Simulation summary

r2SCAN run on CaZn4O5 (space group P3m1, no. 156) finished: formation energy per atom = -1.9 eV/atom
r2SCANh run on TmAgS2 (space group I4_1md, no. 109) finished: formation energy per atom = -1.6 eV/atom
r2SCAN run on Na4TeO5 (space group P-1, no. 2) finished: formation energy per atom = -1.7 eV/atom
r2SCAN run on Zr2BeAs (space group P21/m) finished: formation energy per atom = -0.9 eV/atom